Computed values

BLYP predicts that NiAs-type CrS (space group P63/mmc) (on the lattice of NbS) has a magnetic moment of 1.8 μB per atom.
vdW-DF3-opt1 predicts that O1 Ta1 (space group R-3m, #166) (under 16 GPa pressure) (remark: without LO-TO splitting) has a top zone-centre optical mode of 415 cm-1.
PBEsol gives Mg2Sc2Cu (space group I4/mmm) (-1.5% uniaxial strain along [100]) a calculated band-gap energy of 0.0 eV.
PBEsol gives MgLaCo2P2 (space group P-3m1) a K0 of 129 GPa.
r2SCAN gives Cu2 Ti3 (space group I4/mmm, #139) (under 2 GPa pressure) (remark: without LO-TO splitting) a top zone-centre optical mode of 301 cm-1.
PET-OMat-S+D3(BJ) (machine-learned potential) predicts that Ca1 Na1 P1 (space group F-43m, #216) has a K0 of 41 GPa.
HSE06 gives Ni4 Pt1 (space group I4/m, #87) (-1.5% uniaxial strain parallel to [110]) an average volume per atom of 12 Å3/atom.
PBEsol predicts that Li1 Pd5 (space group Cmmm, #65) has a θD from the mean sound velocity of 326.4 K.